Simulation summary

Formula  Symmetry  System  Method  Remark  Result
reaction Ta(NH3)Cp(CO)* → Ta(NH3)(Cp)* + CO* on N-terminated ε-TaN(10-11)  -  -  rev-vdW-DF2  this method puts whole depositions too far uphill  ΔE of reaction with adsorbates at infinite separation 0.73 eV
amorphous In-Ga-Zn-O (In:Ga:Zn = 1:3:6)  -  O atom (bonded to 1 Ga and 2 Zn at 1.79 to 1.94 Å), defect-free, melt-quenched sample 6  r2SCAN with semicore states  such values missed their lab check; a learned potential made the glass  ¹⁷O quadrupolar coupling constant C_Q -4.17 MHz
zincblende gallium arsenide  F-43m  N$_{As}$–S$_{As}$, charge 0, spin 1/2, about Cs symmetry, nucleus: As with 4 Ga at 2.44 to 2.55 Å, 2.55 Å from the atom with the most spin, mean of 2 alike  r2SCAN on HSE06 geometries  this charge is never the stable one; probably depends on the cell's size  ⁷⁵As NQCC 28.4 MHz; net unpaired spin inside the atomic Voronoi polyhedron 0.049 electrons
wurtzite zinc oxide  P6$_3$mc  Na$_{Zn}$–Va$_{O}$, net spin moment: 0 μB for charge +1, 1 μB for charge 0  DFT (r2SCAN)  one charge is never the lowest (negative U); one charge would lose its carrier to a band; from an extrapolated curve; such values missed their lab check  structural relaxation energy of the q = 0 state from the atomic positions of the q = +1 state 0.81 eV; HR factor, q = 0, starting at the q = +1 geometry 50